Computed values

Within PBEsol, CrTi<sub>3</sub>HfN<sub>5</sub> (#107) is found to have a DOS within ~0.2 eV of E<sub>F</sub> of 0.363 states/eV per atom, a spin polarisation in the vicinity of the Fermi level of -12.90 % and a maximum spin magnetic moment on a single atom of 1.973 μ_B.